{"compound": "GaLa3Si(010) surface", "space_group": "P21/m, monoclinic", "system": "4.9 Å thick layer", "method": "hybrid DFT (HSE06)", "E_vac − E_F [eV]": 2.78}
{"compound": "Co7Nb2(001) surface", "space_group": "C2/m, monoclinic", "system": "5.8 Å thick layer", "method": "hybrid DFT (HSE06)", "remark": "doubtful", "E_vac − E_F [eV]": 4.60}
{"compound": "TaNbN2", "space_group": "P-62m", "system": "(10-10) surface, 14.6 Å film", "method": "DFT (PBEsol)", "E_vac − E_F [eV]": 4.31}
{"compound": "SnSeTe", "space_group": "C2/m", "system": "(100) surface, 17.5 Å film", "method": "optB86b-vdW", "E_vac − E_F [eV]": 5.24}
{"compound": "MoAs2(110) surface", "space_group": "C2/m, monoclinic", "system": "6.1 Å thick layer", "method": "r²SCAN+SOC", "E_vac − E_F [eV]": 4.80}
{"compound": "Mg6Si2N(111) surface", "space_group": "Fm-3m, cubic", "system": "4.9 Å thick layer", "method": "DFT (r2SCAN)", "E_vac − E_F [eV]": 3.52}
{"compound": "GaAuPd2Sc4(10-10) surface", "space_group": "R-3m, rhombohedral", "system": "5.4 Å thick layer", "method": "hybrid DFT (HSE06)", "E_vac − E_F [eV]": 3.41}
{"compound": "Nb3HfC2N2(010) surface", "space_group": "Cm, monoclinic", "system": "7.7 Å thick layer", "method": "DFT (r2SCAN)", "E_vac − E_F [eV]": 4.03}